compound  space group  system  method  remark  result
beta-gallium sesquioxide  -  Zn(Ga)-Zr(Ga) complex, lowest-energy structure taken separately for each charge  DD-r2SCAN  the supercell may bias an open shell's anisotropy; not checked against measurements  rate of change of the formation energy with equibiaxial tensile strain in (001), charge +1, Fermi level at the top of the valence band -245 meV/%; formation energy change per unit tensile strain under [100] uniaxial stress, q = +1, EF at the valence band maximum -73 meV/%
polar orthorhombic (Pca21) HfO2 with Y on 6.25% of the cation sites and Ta on 6.25% of the cation sites  -  clamped to the polar phase's (001) plane at +2% biaxial strain, in its own lowest orientation, one quasi-random Hf28Y2Ta2O64 cell  HSE06 on r2SCAN+rVV10 geometries  not checked against measurements  E_HOMO − E_HOMO(polar Pca2_1 film), anion-aligned -0.02 eV; anion-aligned conduction band edge, with the polar Pca21 film's conduction band edge as zero 0.01 eV
gold dialuminide  Fm-3m, cubic  isolated [100] nanowire with a diameter of 0.96 nm, made, 24-atom Al16Au8 repeat unit, axial transport at 300 K  PBEsol + non-self-consistent spin-orbit coupling on rescaled r2SCAN geometries  not checked against measurements  ballistic quantum conductance at ΔEF = -0.2 eV 5.46 G₀; ballistic quantum conductance at ΔEF = -0.1 eV 4.69 G₀; ballistic quantum conductance at ΔEF = +0.1 eV 3.76 G₀; ballistic quantum conductance at ΔEF = +0.2 eV 3.13 G₀
wurtzite gallium mononitride  -  Nb(Ga), charge +1, spin 1/2, about C1 symmetry, nucleus: Ga with 4 N at 1.93 to 1.96 Å, 3.28 Å from the atom with the most spin, the lower in isotropic coupling's size of 2 such  r2SCAN on HSE06 geometries  the isotropic part lacks core polarization; in a test radical the isotropic part was over 25% off the all-electron value  Fermi contact term for ⁶⁹Ga 99.6 MHz; ⁶⁹Ga anisotropic hyperfine parameter b (A∥ = a + 2b) 3.90 MHz
reaction intermediate along the gas-phase insertion pathway from WF6 and GeH2 to W(GeH2F)F5  -  singlet state, old and new bonds both present  r2SCAN-D4//ωB97X-D3(BJ)  not checked against measurements  ΔH_298 with respect to the isolated reactants -67.0 kJ mol⁻¹
the aqueous oxidation of the Ge-Ge bond of Ge(OH)3-GeH3 (a cluster model of germanium) by H2O2 with HCl  -  3 further explicit waters, etchant at 1 mol/L, its parts already together, multistep oxidation  B3LYP-D4/C-PCM  this method missed its lab check; a lower path may exist; ωB97M-V's barriers for Ge and SiGe are far above those from measured etch rates  G(top) − G(bottom) at 25 °C for the two points that set the ωB97M-V barrier 81.1 kJ mol⁻¹
a-InGaO (In:Ga = 1:5)  -  O atom (neighbours Ga at 1.88 Å (which has 5 O), Ga at 1.91 Å (4 O), Ga at 2.00 Å (4 O); 2.5 Å from the defect) at interstitial H (charge -1; as H on metal; nearest metals Ga at 1.6 Å, Ga at 2.3 Å, Ga at 2.4 Å, Ga at 2.8 Å and Ga at 3.0 Å)  r2SCAN meta-GGA  such values missed their lab check; a learned potential made the glass; usually not the lowest form at this charge  ¹⁷O quadrupole coupling constant (C_Q) 4.77 MHz; quadrupole asymmetry parameter η 0.87
the reaction SiH3CH3* → CH3* + SiH3* on Si-terminated MnP-type RhSi(011) (axes b < a < c) precovered with 8.8 CH3 per nm²  -  1.58 nm² cell  harmonic transition-state theory on optB88-vdW//rev-vdW-DF2  the same calculation in rev-vdW-DF2 missed its lab check on clean surfaces' barriers; the layer has a lower arrangement that the search missed; counts from the reactant's rearranged layer; the top may be too high, as its layer is in a higher form than the reactant's; the search may have missed a lower arrangement of the layer; only an estimate, as no saddle converged  log₁₀ of the reaction probability per gas-surface collision at 300 °C, without blocking by the layer -31.4